First-principles data

compound; theory; remark; result
Cu3Au(111) on Mo-ended SrMoO3(001) (cubic perovskite structure); r²SCAN+rVV10; -; "reversible work per unit area to separate the interface into two free surfaces 1.56 J m-2; work of adhesion (limited to the metal's work of cohesion) 1.56 J m-2; wetting angle θ 92 °; interface spacing 2.32 Å"
hexagonal V2AlC(0001)/orthorhombic BaGeO3(001) interface; r²SCAN+rVV10; this method failed a lab check: work of separation; work per unit area to separate the interface into two free surfaces 1.81 J m-2